Task: estimate the DFT-r2SCAN result for the (001) surface of YAuSi (Pnma) (15.4 Å film).
Answer: electron work function 3.09 eV

Q: What does DFT-PBEsol give for a film with its surfaces parallel to the (111) planes of titanium trialuminide (TiAl3) (~9 Å thick, outermost Al replaced by Pt)?
A: The electron work function is 4.46 eV.